Simulation summary

PdNi3 (Pmmn), (100) surface, 6.2 Å thick layer by DFT (LDA) -> net magnetic moment μ 0.6 Bohr magnetons per atom